Task: estimate the DFT-r2SCAN result for intermetallic TiPd$_6$Hg (P4/mmm).
Answer: principal component of the electric field gradient at the mercury site 5.49 ×10²¹ V/m² and Hg quadrupolar asymmetry parameter η$_Q$ 0.00

Q: What does r2SCAN+rVV10 give for the barium strontium gold iodide BaSrAuI (R3m)?
A: The principal component of the electric field gradient at the gold site is 7.22 ×10²¹ V/m², the Au quadrupolar asymmetry parameter η$_Q$ is 0.00, the modulus of the gold nuclear quadrupole coupling e²Qq/h is 95.6 MHz and the frequency of the uppermost Au NQR line is 47.8 MHz.

Task: estimate the DFT-r2SCAN result for the barium actinium iridium oxide Ba$_3$AcIr$_2$O$_9$ (P6$_3$/mmc).
Answer: principal component of the electric field gradient at the iridium site 30.8 ×10²¹ V/m², Ir quadrupolar asymmetry parameter η$_Q$ 0.00, modulus of the iridium nuclear quadrupole coupling e²Qq/h 608 MHz and frequency of the uppermost Ir NQR line 304 MHz

Q: What does r2SCAN+U+rVV10 give for the potassium europium copper chloride K$_2$EuCuCl$_6$ (P-1)?
A: The principal component of the electric field gradient at the potassium site is -0.88 ×10²¹ V/m², the K quadrupolar asymmetry parameter η$_Q$ is 0.12, the modulus of the potassium nuclear quadrupole coupling e²Qq/h is 1.28 MHz, the frequency of the uppermost K NQR line is 0.644 MHz, the principal component of the electric field gradient at the copper site is -6.83 ×10²¹ V/m² and the Cu quadrupolar asymmetry parameter η$_Q$ is 0.16.

Task: estimate the r2SCAN+rVV10 result for the barium platinum antimonide Ba$_2$PtSb$_2$ (C2/m).
Answer: principal component of the electric field gradient at the platinum site 24.8 ×10²¹ V/m² and Pt quadrupolar asymmetry parameter η$_Q$ 0.67

Q: What does r2SCAN+rVV10 give for the sodium silver osmium chloride NaAg$_2$OsCl$_8$ (P2/m)?
A: The principal component of the electric field gradient at the osmium site is 14.0 ×10²¹ V/m², the Os quadrupolar asymmetry parameter η$_Q$ is 0.27, the modulus of the osmium nuclear quadrupole coupling e²Qq/h is 290 MHz and the frequency of the uppermost Os NQR line is 147 MHz.

Q: What does DFT-r2SCAN give for intermetallic VPd$_6$Au (P4/mmm)?
A: The principal component of the electric field gradient at the gold site is 3.90 ×10²¹ V/m² and the Au quadrupolar asymmetry parameter η$_Q$ is 0.00.

Q: What does r2SCAN+rVV10 give for HgZr2Br4 (C2/m)?
A: The principal component of the electric field gradient at the mercury site is -6.55 ×10²¹ V/m², the Hg quadrupolar asymmetry parameter η$_Q$ is 0.72, the modulus of the mercury nuclear quadrupole coupling e²Qq/h is 61.3 MHz and the frequency of the uppermost Hg NQR line is 33.2 MHz.